First-principles data

formula  symmetry  system  method  remark  result
first intermediate in the aqueous cleavage of the Sc-O bond of Sc(OH)2(H2O)-OSi(OH)3 (a cluster model of a silicate of Sc) by HF with H3O⁺  -  3 further explicit waters, etchant at 1 mol/L, its parts already together, a path on which the metal first binds the new group; at this point: with the bond whole and a new group other than water on the metal  ωB97M-V/SMD//B3LYP-D4  -  Sc-O Wiberg bond order (bond to the leaving group) 0.69; intrinsic atomic orbital charge on the central Sc 1.42 e; intrinsic atomic orbital charge on the leaving O -0.98 e; Sc-F Wiberg bond order (new bond) 0.67
Al4Sb3As  P-43m  Au on Al's site, an ordered alloy  DD-RSH-CAM  -  distance from the Au atom to its nearest neighbour, As (charge -1) 2.53 Å; displacement of the Au atom from the lattice site (charge -1) 0.13 Å
Ge_1 on clean NiAl(110)  -  -  r2SCAN+rVV10  -  distance to the nearest Ni atom (at the easiest hop's saddle) 2.24 Å; height above the clean surface's outermost atom (at the easiest hop's saddle) 1.91 Å; Bader charge (at the easiest hop's saddle) -0.13 e; magnitude of its Hirshfeld spin moment (at the easiest hop's saddle) 0.00 μB
a single Co adatom on Ta(110) with Bi in a quarter of its top layer  -  -  r2SCAN+rVV10  this method missed its lab check on metal adatoms; functionals disagree on its spin; the added element's arrangement is assumed; one such structure, met by chance  adsorption energy from the free atom, once it has entered or rearranged the surface -5.765 eV